Computed values

wurtzite CdTe / LDA / C33 78.48 GPa / C44 12.26 GPa / Poisson's ratio ν_H in the Hill approximation 0.357 / longitudinal wave velocity of the polycrystalline aggregate 3.313 km/s / polycrystalline shear wave velocity 1.563 km/s / Θ_D (elastic) 163.0 K; vs experiment: CdTe (F-43m): longitudinal speed of sound 3.08 km/s; CdTe (zincblende, F-43m): Poisson's ratio 0.41, transverse speed of sound 1.7 km/s (300 K), Debye temperature 160 K (calorimetric, low-temperature limit)